Calculations on a neutral nitrogen vacancy (V$_{N}$) (next to 1 Al and 3 Ga) in InGa$_{3}$Al$_{2}$N$_{6}$ (Cm) (24-atom simulation cell, with respect to the elemental phases) with MACE-MPA-0 (machine-learned potential) yield a defect formation energy of 3.75 eV. Calculations on a neutral O vacancy in GeSiO4 (I-4) (30-atom cell, from the pure elements) with MACE-MPA-0 (machine-learned potential) yield a defect formation energy of 4.39 eV. With r2SCAN, we obtain for a neutral yttrium-on-thallium antisite (Y$_{Tl}$) in TlYS$_{2}$ (R-3m) (28-atom simulation cell, with respect to the elemental phases) a defect formation energy of -0.09 eV. Calculations on the neutral hydrogen interstitial (H$_{i}$) in GaAlO$_{3}$ (R32) (40-atom simulation cell, with respect to the elemental phases) with SevenNet-0 (machine-learned potential) yield a defect formation energy of 1.29 eV.